Calculated properties

formula, system, method, remark, core-level O 1s binding-energy shift (relative to the same atom without the defect) [eV]
amorphous HfO2 on monolayer WS2, O atom (bonded to 2 Hf at 1.89 to 2.07 Å with an angle of 144°; 0.0 Å from the defect's centre; 2.0 Å into the amorphous HfO2 from the interface) at an O dangling bond (backed by one Hf) (charge -1; 2.0 Å into the amorphous HfO2 from the interface) in a stack, r2SCAN ΔSCF on HSE06+D3(BJ) geometries, atoms' shifts narrowly missed their lab check; one small model of the interface, -1.53